Calculations on BiPdScSe3 (P21/m, #11) with r2SCAN+rVV10 shifted to the HSE06 gap yield a calculated absorption onset relative to the band gap of 0.30 eV, a photon energy hν at the 10 per micron onset of direct absorption of 1.85 eV, a direct contribution to the absorption coefficient at 589 nm of 20 per μm and a photovoltaic efficiency limit of a 0.5 μm film from direct optical transitions of 13.2 %.
Calculations on Rb3Np2PuTe6 (P-31m, #162) with r2SCAN+rVV10 shifted to the HSE06 gap yield a calculated absorption onset relative to the band gap of 0.24 eV, a photon energy hν at the 10 per micron onset of direct absorption of 2.31 eV, a direct contribution to the absorption coefficient at 589 nm of 0.16 per μm and a photovoltaic efficiency limit of a 0.5 μm film from direct optical transitions of 15.3 %.
With r2SCAN+rVV10 shifted to the HSE06 gap, we obtain for AgUSe3 (R-3) a calculated absorption onset relative to the band gap of 0.19 eV, a photon energy hν at the 10 per micron onset of direct absorption of 1.75 eV, a direct contribution to the absorption coefficient at 589 nm of 24 per μm and a photovoltaic efficiency limit of a 0.5 μm film from direct optical transitions of 25.5 %.
Calculations on BiMnSbO6 (P-31c, #163) with r2SCAN+U shifted to the HSE06 gap yield a calculated absorption onset relative to the band gap of 0.32 eV, a photon energy hν at the 10 per micron onset of direct absorption of 3.02 eV, a direct contribution to the absorption coefficient at 589 nm of 0.00 per μm and a photovoltaic efficiency limit of a 0.5 μm film from direct optical transitions of 7.6 %.
Calculations on CsBeScSe3 (Cmcm, #63) with r2SCAN+rVV10 shifted to the HSE06 gap yield a calculated absorption onset relative to the band gap of 0.07 eV, a photon energy hν at the 10 per micron onset of direct absorption of 3.14 eV, a direct contribution to the absorption coefficient at 589 nm of 0.00 per μm and a photovoltaic efficiency limit of a 0.5 μm film from direct optical transitions of 10.3 %.
Calculations on In3AsTeSe2 (Cm, #8) with r2SCAN+rVV10 shifted to the HSE06 gap yield a calculated absorption onset relative to the band gap of 0.24 eV, a photon energy hν at the 10 per micron onset of direct absorption of 2.48 eV, a direct contribution to the absorption coefficient at 589 nm of 5.5 per μm and a photovoltaic efficiency limit of a 0.5 μm film from direct optical transitions of 27.0 %.
With r2SCAN+rVV10 shifted to the HSE06 gap, we obtain for Tl5AcSe4 (C2/m, #12) a calculated absorption onset relative to the band gap of 0.73 eV, a photon energy hν at the 10 per micron onset of direct absorption of 1.92 eV, a direct contribution to the absorption coefficient at 589 nm of 13 per μm and a photovoltaic efficiency limit of a 0.5 μm film from direct optical transitions of 13.4 %.
Calculations on MnS6F2 (C2/m) with r2SCAN+rVV10 shifted to the HSE06 gap yield a calculated absorption onset relative to the band gap of 0.38 eV, a photon energy hν at the 10 per micron onset of direct absorption of 3.52 eV, a direct contribution to the absorption coefficient at 589 nm of 0.00 per μm and a photovoltaic efficiency limit of a 0.5 μm film from direct optical transitions of 5.6 %.